Calculated properties

AgIn3P2Te2 in P-4m2 was studied in r2SCAN+rVV10, where its formation energy equals -0.31 eV/atom.

Zn4Cr3P8O28Se in P1 was studied in r2SCAN+U (remark: the magnetic order is undecided), where its largest atomic magnetic moment equals 3.07 Bohr magnetons, its magnetic polarization J equals 0.09 T and its E(lowest non-FM order) − E(FM) equals 0.0 meV per magnetic atom.

AlAs3O6 in Cc was studied in G₀W₀@r2SCAN, where its theoretical G0W0 band gap equals 6.18 eV.

Within r2SCAN0, Hf7Sn8OsF48 in I4/mmm is found to have a formation energy of -3.28 eV/atom.